SrMgZn2Ga2 (space group P-3m1) / DFT (PBEsol) / calculated bandgap: 0.0 eV
C19Cr2Fe3O19Sb2 (space group P-1), -2% uniaxial strain along [010] / DFT-LDA / calculated bandgap: 1.6 eV
Ca2ScRuO6 (space group C2/m) / HSE06 hybrid DFT / V/N: 12 Å³ per atom
CuPbF6 (space group P-31c) / SevenNet-0 (machine-learned potential) / V/N: 15 Å³ per atom